DFT results

r2SCAN+rVV10 predicts that a 2-atom Ti cluster on CH3-terminated Si(111), with one CH3 per top-layer Si atom (most favorable lying-down configuration) (remark: may include a change of the surface itself; an atom lies within the surface; the flat form isn't level) has a shortest Ti-Ti distance in the cluster of 2.66 Å, a shortest bond length to surface H of 2.00 Å, a Σm_Hirshfeld over the cluster atoms (spin only) of 1.1 Bohr magnetons and an E_adh, frozen free-cluster reference (positive = bound) of 2.06 eV. r2SCAN+rVV10 gives a 4-atom Ti cluster on Ru(0001) (lowest flat-lying form) a shortest Ti-Ti distance in the cluster of 3.18 Å, a shortest bond length to surface Ru of 2.25 Å, a Bader net charge on the supported cluster (positive = electron-deficient) of 4.01 e, a Σm_Hirshfeld over the cluster atoms (spin only) of 0.0 Bohr magnetons and an E_adh, frozen free-cluster reference (positive = bound) of 18.95 eV. r2SCAN+rVV10 gives 6-atom Ti nucleus on a Ta(110) substrate (most favorable lying-down configuration) a shortest Ti-Ti distance in the cluster of 2.84 Å, a shortest bond length to surface Ta of 2.58 Å, a Bader net charge on the supported cluster (positive = electron-deficient) of 2.72 e, a Σm_Hirshfeld over the cluster atoms (spin only) of 0.6 Bohr magnetons and an E_adh, frozen free-cluster reference (positive = bound) of 20.82 eV. PBEsol gives Ti_3/W2N(001), tetragonal β-Mo2N prototype, unterminated (most favorable lying-down configuration) (remark: the surface is metastable, as it has a lower form) a shortest Ti-Ti distance in the cluster of 2.98 Å, a shortest bond length to surface N of 1.91 Å, a Bader net charge on the supported cluster (positive = electron-deficient) of 2.30 e, a Σm_Hirshfeld over the cluster atoms (spin only) of 0.0 Bohr magnetons and an E_adh, frozen free-cluster reference (positive = bound) of 13.50 eV. r2SCAN+rVV10 predicts that Ti_4 cluster on the clean TaC(100) surface (most stable three-dimensional or standing geometry) has a shortest Ti-Ti distance in the cluster of 2.68 Å, a shortest bond length to surface C of 2.02 Å, a Bader net charge on the supported cluster (positive = electron-deficient) of 1.81 e, a Σm_Hirshfeld over the cluster atoms (spin only) of 4.9 Bohr magnetons and an E_adh, frozen free-cluster reference (positive = bound) of 9.08 eV. RPBE gives 3-atom Ti nucleus on a Co(0001) substrate (most favorable lying-down configuration) a shortest Ti-Ti distance in the cluster of 3.16 Å, a shortest bond length to surface Co of 2.16 Å, a Bader net charge on the supported cluster (positive = electron-deficient) of 2.55 e, a Σm_Hirshfeld over the cluster atoms (spin only) of 2.1 Bohr magnetons and an E_adh, frozen free-cluster reference (positive = bound) of 11.16 eV. r2SCAN+rVV10 predicts that Ti_4 cluster supported on a WS2 monolayer (most favorable lying-down configuration) has a shortest Ti-Ti distance in the cluster of 2.71 Å, a shortest bond length to surface S of 2.25 Å, a Bader net charge on the supported cluster (positive = electron-deficient) of 3.49 e, a Σm_Hirshfeld over the cluster atoms (spin only) of 3.2 Bohr magnetons and an E_adh, frozen free-cluster reference (positive = bound) of 7.18 eV. PBEsol gives a 6-atom Ti cluster on bare TiN(111), ending in Ti (lowest heaped or upright form) (remark: the slab's magnetism may be an artefact) a shortest Ti-Ti distance in the cluster of 2.21 Å, a shortest bond length to surface Ti of 2.58 Å, a Bader net charge on the supported cluster (positive = electron-deficient) of -0.64 e, a Σm_Hirshfeld over the cluster atoms (spin only) of 1.2 Bohr magnetons and an E_adh, frozen free-cluster reference (positive = bound) of 14.99 eV.